First-principles data

According to PBEsol, Fe3Mn2Pt4Au3 (space group P2/m) has a heat of formation of -0.03 eV/atom.